Computed values

At the HSE06-D3(BJ)//r2SCAN+rVV10 level, the etch step *Zr + *OH + HF(g) + HF(g) → *Zr-F + HF(g) + H2O(g) (HF turning OH into H2O, with a second HF as the proton's relay) on hydroxylated m-ZrO₂(001) with 7.5 bridging OH per nm² (A_cell = 1.07 nm²) shows a calculated electronic gap of the starting thin slab model, counting surface states of 5.52 eV, a slab HOMO energy vs. vacuum before the reaction step of -7.86 eV, a lowest unoccupied level of the slab relative to the vacuum level before reaction of -2.35 eV, a calculated band gap E_g of the thin slab after reaction (surface states included, any gas-phase product removed) of 5.44 eV, a highest occupied energy level of the slab relative to vacuum after the reaction step and removal of any gaseous product of -8.08 eV and a lowest unoccupied energy level of the slab relative to vacuum after the reaction step and removal of any gaseous product of -2.65 eV.

At the rev-vdW-DF2 level, the dissociation of adsorbed H₂O to adsorbed OH and H on Ru(0001) with 2.5 preadsorbed acetylacetonate ligands per nm² (1.59 nm² cell, acac: acetylacetonate) shows a d(O–H) at the transition state for the bond being cleaved of 1.46 Å, a TS imaginary mode frequency with a frozen slab (absolute value) of 1110 1/cm, a Bader charge on the adsorbate in the transition state (net) of -0.34 e and a zero-point energy contribution to the forward activation barrier of -0.23 eV.

At the r2SCAN ΔSCF on r2SCAN+rVV10 geometries level, an O atom (bonded to H and O, and to Hf of the surface) of intact adsorbed H2O2 on bare, unpassivated (001) surface of the monoclinic polymorph of HfO₂ (coverage = 0.95/nm2) (remark: not checked against measurements; the surface is metastable, as it has a lower form; at best metastable, as a reacted form is lower; a bond of the surface opens; less sure, as electrons probably drifted into a level that the hole pulls down) shows a chemical shift ΔE_b of the O 1s photoelectron line, referred to O attached to H and a second O in gas-phase H₂O₂ of 0.27 eV and a final-state screening contribution to the O 1s XPS shift with respect to O bonded to H and O in gas-phase H₂O₂ of -2.28 eV.

At the DFT-r2SCAN level, a complex of an As vacancy and a Mg-for-Ga substitution (V_As–Mg_Ga) in ZB GaAs (q = -2) shows a QTAIM charge of a single As atom 4.1 Å away from the defect centre of -0.68 e, a q_Bader(Ga) averaged over 2 atoms 4.2 Å from the defect center of 0.65 e, a QTAIM charge of a single Ga atom 4.3 Å away from the defect centre of 0.65 e, a QTAIM charge of a single As atom 4.5 Å away from the defect centre of -0.66 e and a q_Bader(As) averaged over 2 atoms 4.8 Å from the defect center of -0.67 e.

At the PBEsol ΔSCF on r2SCAN geometries level, a complex of an In-for-Ga substitution and a Ge-for-Ga substitution (In_Ga–Ge_Ga) in wurtzite GaN (space group P6₃mc) (charge +1, atom: In with 4 N at 2.09 to 2.14 Å, part of the defect) (remark: such values missed their lab check, which had only other elements) shows a ΔE_B(In 3d) relative to In_Ga (q = 0) of 0.47 eV.

According to HSE06-D3(BJ)//r2SCAN+rVV10 with a ωB97M-V cluster correction, the reaction O-Ge(OEt)3* + H2O → O-Ge(OH)(OEt)2* + EtOH (co-reactant's ligand exchange; following O-H* + Ge(OEt)4 → O-Ge(OEt)3* + EtOH; the grafted Ge is bonded to one O of the surface) on α-cristobalite SiO2(101) with 4.9 single silanols per nm² (1.63 nm² cell) (remark: r2SCAN+rVV10 missed its lab check on barriers; a higher saddle may lie on the way) has an intrinsic activation energy (adsorbed state to transition state) of 1.06 eV, an E_TS relative to the separated reactants of 0.32 eV, an E_a,rev (from adsorbed products) of 0.82 eV and an overall energy barrier including desorption (largest rise from any state to a subsequent one) of 1.10 eV.

According to r2SCAN+rVV10, Lu-doped wurtzite GaN with Lu on 33.3% of cation sites (film orientation (0001), biaxial strain -3%, one Ga₃₂Lu₁₆N₄₈ SQS, switching path: uniform, via layered hexagonal) has a mean distance moved by the anions relative to the cations of 1.361 Å and a path-averaged Z* per anion of -2.89 e.

At the HISS level, a Ge dangling bond (backed by three Ge) near the interface of GeO2 on Ge(001) (model 2) (2.3 Å into the Ge from interface 1, total charge 0, reaction: Ge• + H2 → Ge-H + H) (remark: one path at one site in one model; not checked against measurements) shows an energy of the separated products relative to the separated reactants of 1.31 eV.